Calculated properties

| crystal | space group | case | measured | functional | remark | result |
|---|---|---|---|---|---|---|
| TiHf3C3N | R3m | +2% biaxial strain in the (0001) plane | - | PBE | - | strain component in the direction normal to (0001) -0.965 % |
| RbGdSiS4 | P21 | - | - | PBE+U | - | formation enthalpy -1.71 eV atom⁻¹ |
| ZrO2 | Pca21 | - | - | PBE | - | direction-averaged hole mass m_h (harmonic mean) 1.892 mₑ |
| nickel disilicide (NiSi2) | Fm-3m, cubic | uniaxial strain ∥ [001]: +2.4%, transverse dimensions constant | - | MACE-MPA-0 (machine-learned potential) | without LO-TO splitting | top zone-centre optical mode 263 cm⁻¹ |
| NiFe intermetallic | P4/mmm, tetragonal | +2.25% [001]/[110] shear strain | - | MEAM (force field) | - | E(ε) − E(0) 1.574 meV atom⁻¹; τ 1.962 GPa |
| GaB3P4 | P-43m, cubic | - | - | PBE | - | effective mass of electrons 0.25 mₑ |
| ordered HgS0.5Se0.5 | P63mc, hexagonal | - | - | Stillinger-Weber (force field) | - | mean atomic volume 26.6 A^3/atom |
| rutile hafnium dioxide | - | +2% uniaxial strain parallel to [110] | unstrained HfO2 (phase not stated): smallest direct gap 5.9 eV | HSE03 | - | calculated min. direct gap 5.192 eV |
| Li2CuBi intermetallic | Fm-3m, cubic | - | - | PET-MAD-S 1.6 (machine-learned potential) | - | C11 34.34 GPa; C12 47.63 GPa; C44 41.67 GPa |
| HfZrCN | Pm | +2% uniaxial strain along [010] | - | PBE | - | density of states within about 0.4 eV of the Fermi energy 0.237 states/eV per atom |
| B2 HfCo | Pm-3m | on the lattice of HfRu | - | WC | - | density of states within about 0.2 eV of the Fermi energy 0.726 states/eV per atom; mean magnitude of the group velocity on the Fermi surface 3.801 10⁵ m/s; spin polarization near E_F 15.37 %; maximum spin magnetic moment on a single atom 1.017 μB |
| ordered Ge1.5Sn1.5N4 | P-6, hexagonal | -1.2% (0001) biaxial strain | - | PBE | - | E(ε) − E(0) 3.242 meV atom⁻¹; mean biaxial stress (tension positive) -2.765 GPa |
| Ga3B3N5As | Cm | +1.6% uniaxial strain along [100] | - | SevenNet-l3i5+D3(BJ) (machine-learned potential) | - | E(ε) − E(0) 0.728 meV atom⁻¹; σ (uniaxial, tension positive) 1.288 GPa |
| potassium silver tantalum oxide KAgTa2O6 | R32, rhombohedral | - | - | PBE+U | doubtful | effective mass of electrons 0.48 mₑ |
| HfZrNbS6 | P3m1 | - | - | r²SCAN+rVV10 | - | density of states within about 0.2 eV of the Fermi energy 0.283 states/eV per atom |
| Zr2GeSiO8 | I-4, tetragonal | -3% uniaxial strain parallel to [100] | - | PET-OMAD-S (machine-learned potential) | - | E(ε) − E(0) 7.965 meV atom⁻¹; σ (uniaxial, tension positive) -8.445 GPa |